Computed values

Q: What does PBEsol give for Cd2Si3GeO10 (space group P-1)?
A: The electron effective mass is 0.34 m_0.

Q: What does AK13 give for Cs2KRbAu2P2 (space group Pm)?
A: The electron effective mass is 0.47 m_0.

Task: estimate the PBEsol result for MgCdO2 (space group Pmmn).
Answer: electron effective mass 0.21 m_0

Q: What does LAK give for tetragonal SrMgBeN2 (strontium magnesium beryllium nitride) (space group No. 107)?
A: The electron effective mass is 0.23 m_0.

Q: What does TM give for monoclinic MoWOF8 (space group No. 8) (remark: doubtful)?
A: The electron effective mass is 3.74 m_0.

Task: estimate the r²SCAN result for SrCuBiTe3 (space group P21/m).
Answer: electron effective mass 0.23 m_0

Task: estimate the PBEsol result for triclinic GdSc5TeO12 (space group No. 1).
Answer: electron effective mass 1.60 m_0

Task: estimate the r2SCAN+D3(BJ) result for Mg2CdZnSe4 (space group R3m).
Answer: electron effective mass 0.24 m_0

Task: estimate the HSE06 result for monoclinic PtSiO3 (space group No. 12).
Answer: electron effective mass 1.04 m_0

Q: What does MGGAC give for trigonal YAlN2 (yttrium aluminum nitride) (space group No. 156)?
A: The electron effective mass is 0.28 m_0.

Q: What does LAK give for rhombohedral AuInS2 (gold indium sulfide) (space group No. 166)?
A: The electron effective mass is 0.24 m_0.

Task: estimate the r2SCAN+rVV10 result for trigonal Ag2HfCl6 (silver hafnium chloride) (space group No. 162) (remark: doubtful).
Answer: electron effective mass 0.98 m_0